DFT results

With r²SCAN+rVV10, we obtain for alpha-LiUO2(AsO4) a bulk modulus of 46 GPa.